DFT results

Crystal	Symmetry	observed	Method	Bulk elastic modulus [GPa]
Sr₂Ge₅N₈	Cc	-	GGA-PBEsol	125
Ti12Si17As7	Amm2	-	r²SCAN	134
Al3(NH)(NH2)N2	P21	-	r²SCAN	59
PbAlVO₅	P3₁	-	r²SCAN+rVV10	64
K2PdTe2	Immm	-	r²SCAN+rVV10	27
In₂₄GeBi₂₂Te	P4mm	-	r²SCAN+rVV10	36
Sn3O4	P21/c	-	r²SCAN	35
Heusler alloy Ru₂TiGe	-	-	r²SCAN	250
AgGaCl4	P21/c	-	r²SCAN+rVV10	16
NaLuO₂	R3̄m	-	r²SCAN	98
BiCu6O8	R-3	-	r²SCAN	146
Ca₄NiHf₃O₁₂	P1̄	-	r²SCAN	173
ordered Hf₀.₅Zr₀.₅O₂	P2₁2₁2₁	-	r²SCAN	233
Ba₃Al₃As₅	R3̄c	-	r²SCAN+rVV10	40
Hf₂VSi₂	P4/mbm	-	r²SCAN	156
Cs₂(N₃)Br	I4/mmm	-	r²SCAN+rVV10	20
Ca₅Ag₂Bi	I4/mcm	-	r²SCAN	33
CaRhAl	Pnma	-	r²SCAN	83
CsCuZnAl₄Ge₄S₁₂	I4̄	-	r²SCAN+rVV10	36
HgAu₇TcSb₇F₄₈	P1	-	r²SCAN+rVV10	23
La₂NTe	P4/nmm	-	r²SCAN	60
MgTiOsIr	F-43m	-	r²SCAN	213
beta-PbO	Pbcm	bulk modulus 22.7 GPa (massicot, single crystal, isothermal, single-crystal XRD compression)	r²SCAN	20
LiIrGa2	Fm-3m	-	r²SCAN+rVV10	147
α-CoV₂O₆	-	-	r²SCAN+U	60
K5GdO4	Pmmn	-	r²SCAN+rVV10	38
Fe₂Rh₃Pd	P4/mmm	-	r²SCAN	218
Rb₆Mo₂O₉	Fm3̄m	-	r²SCAN	26
Pd₄Si	Cmmm	Pd4Si (amorphous): bulk modulus 178.5 GPa	r²SCAN	175
Co(H₂PO₂)Cl·H₂O	Pbca	-	r²SCAN+U+rVV10	27
Mn₅Pt₅Sb₄	I4̄	-	r²SCAN	101
CaMgS2	R-3m	-	r²SCAN+rVV10	71